Computed values

NiAs-type MgTe (-3% isotropic strain within the (11-20) plane) was studied in DFT (r2SCAN), where its calculated band gap equals 1.28 eV. Measurements on unstrained MgTe (phase not stated) find a band gap of 3.6 eV.

rhombohedral BaPbF6 (space group R-3m) was studied in optB86b-vdW (remark: doubtful: it includes the strain energy of another functional's geometry), where its ΔEf equals -2.83 eV per atom.

Within PET-OMat-S (machine-learned potential), VWCN (space group P3m1) is found to have a ΔEf of -0.60 eV per atom.

Within DFT (r2SCAN), K2CdBr4 (space group C2/m) is found to have a ΔEf of -1.68 eV per atom.

tetragonal CrNi2PtN (space group P4/mmm) was studied in DFT (r2SCAN), where its mass per unit volume equals 11.16 g cm⁻³, its average nearest-neighbor distance equals 2.074 Å, its average distance from Ni to its 2 nearest neighbors equals 1.915 Å and its average distance from Cr to its 2 nearest neighbors equals 1.918 Å.

Within DFT (r2SCAN), trigonal CoNiCuAl2 (space group P3m1) (under +1.5% shear between [0001] and [1-100]) (remark: without LO-TO splitting) is found to have a highest-frequency Γ mode without LO–TO splitting of 407 cm^-1.

Within MACE-MPA-0+D3(BJ) (machine-learned potential), chalcopyrite CuGaTe2 is found to have a cell volume per atom of 27.1 Å3/atom.

Within PBEsol+SOC, tetragonal HfRhAu2 (space group P4/mmm) is found to have an average DOS within approximately ±0.2 eV of the Fermi level of 0.866 states/eV per atom and a Fermi velocity averaged over the Fermi surface of 2.539 10⁵ m/s.

cubic Zn2Si (space group Fm-3m) was studied in vdW-DF2, where its average DOS within approximately ±0.2 eV of the Fermi level equals 0.273 states/eV per atom, its Fermi velocity averaged over the Fermi surface equals 9.862 10⁵ m/s, its G_VRH equals 13.26 GPa, its Young's modulus E in the Hill approximation equals 36.05 GPa, its elastic stiffness constant C11 equals 57.12 GPa and its elastic stiffness constant C12 equals 35.53 GPa.

tetragonal BaMgPt2In (space group I-4m2) (cell parameters taken from BaMgPt2Al) was studied in SCAN, where its average DOS within approximately ±0.2 eV of the Fermi level equals 0.441 states/eV per atom.

Within hybrid DFT (HSE06), tetragonal Hf4PdHg (space group P4/mmm) is found to have an average DOS within approximately ±0.2 eV of the Fermi level of 0.457 states/eV per atom.

tetragonal Cu2GaAlSe4 (space group I-4) was studied in DFT (PBEsol), where its ΔEf equals -0.53 eV per atom.

hexagonal Mn2Ge (space group P63/mmc) (under +1.5% shear between [0001] and [11-20]) was studied in DFT (PBEsol), where its calculated band gap equals 0.00 eV.

Within DFT (r2SCAN), ZrTaSi2 (space group Pmc21) is found to have a ΔEf of -0.69 eV per atom.

rhombohedral InGa3P3Sb (space group R3m) was studied in hybrid DFT (HSE06), where its ΔEf equals -0.34 eV per atom.

Within DFT (PBEsol), tetragonal NbRuCo2 (space group P4/mmm) (under +4.5% shear between [001] and [110]) is found to have a lowest zone-center optical phonon frequency (negative if imaginary) of 155.6 cm^-1.

Within rev-vdW-DF2, rhombohedral Pb2S3 (space group R-3m) is found to have a cell volume per atom of 25.1 Å3/atom.

Within SevenNet-l3i5 (machine-learned potential), monoclinic In6SbPTe4 (space group C2/m) (remark: without LO-TO splitting) is found to have a highest-frequency Γ mode without LO–TO splitting of 184 cm^-1.

Within DFT (PBEsol), Mg2CdZnTe4 (space group I-42m) (remark: doubtful) is found to have a lattice thermal conductivity parallel to c (300 K) of 5.009 W/mK.

tetragonal SrPdP (space group I41md) (uniaxial strain ε = -1% along [100]) was studied in MACE-MPA-0 (machine-learned potential), where its lowest zone-center optical phonon frequency (negative if imaginary) equals 81.37 cm^-1.

Within vdW-DF-cx, orthorhombic La2Ag3AuSi4 (space group C222) (pressure: 4.5 GPa) is found to have a calculated band gap of 0.00 eV.

Within B1WC, tetragonal Y2ZnGeN4 (space group I-4) is found to have a calculated band gap of 3.23 eV.

tetragonal MgS (space group P4/nmm) was studied in HSE06+D3, where its calculated minimum direct band gap equals 3.749 eV.

monoclinic V2Pt2S6TeSe (space group Cm) was studied in rVV10, where its net magnetization equals 0.16 μ_B/atom.